Simulation summary

formula & space group & system & method & remark & highest zone-center phonon [cm⁻¹] \\
\hline
TaRhCo & P63/mmc & (0001) in-plane biaxial strain of -1.5% & MACE-MPA-0 (machine-learned potential) & without LO-TO splitting & 255 \\
AuTlBr4 & C2/m & -2.25% biaxial strain in the (010) plane & r2SCAN+rVV10 & without LO-TO splitting & 243 \\